freestanding (110)-oriented monoclinic Hf<sub>0.5</sub>Zr<sub>0.5</sub>O<sub>2</sub> (P21/c) thin film with a thickness of 5 cation layers, Hf planes alternating with Zr planes, no capping or adsorbates by LDA on r²SCAN+rVV10 geometries (remark: not checked against measurements) => surface energy (mean of both faces) 1.9 J m-2, ΔE vs. bulk monoclinic (P21/c) 903.8 meV per cation, E(parent bulk) − E(monoclinic P21/c bulk) 0.3 meV per cation, absolute electrostatic potential energy difference between the vacuum regions on either side of the slab 0.08 eV
a free-standing (110) film of 8 cation layers cut from monoclinic (P21/c) HfO2, at +3% biaxial strain, bare by one-shot HSE06 on r²SCAN+rVV10 orbitals and geometries (remark: not checked against measurements) => surface energy (mean of both faces, relative to the equally strained crystal) 1.4 J m-2, E − E<sub>bulk</sub>(monoclinic P21/c, unstrained) 505.8 meV per cation, energy of the equally strained parent crystal relative to the unstrained bulk monoclinic (P21/c) phase 58.0 meV per cation
vacuum-separated ZrO<sub>2</sub> (111) slab containing 4 cation planes and constructed from the non-centrosymmetric orthorhombic structure (space group Pca2_1), polar axis: c, supercell: 1×2, negative-to-positive face transfer: 1 O²⁻ per 92 Å² by r²SCAN on r²SCAN+rVV10 geometries (remark: not checked against measurements) => surface energy (mean of both faces) 1.3 J m-2, ΔE vs. bulk monoclinic (P21/c) 508.4 meV per cation, E(parent bulk) − E(monoclinic P21/c bulk) 50.0 meV per cation, energy change ΔE on adding charges to the faces of the bare film, per pair (negative if exothermic) -0.403 eV, ΔE<sub>vac</sub> (P+ surface minus P− surface) 0.23 eV